First-principles data

According to r2SCAN meta-GGA, Sc₂CoAl₈ in P4/mmm, no. 123 has a DOS near EF (about ±0.4 eV) of 0.306 states/eV per atom.
At the HSE06 hybrid DFT level, a Tl dopant on an In site in Sr₂Pt₄Zn₃In in P4̄m2, no. 115 (substituted fraction x = 1/4) shows a DOS near EF (about ±0.4 eV) of 0.299 states/eV per atom.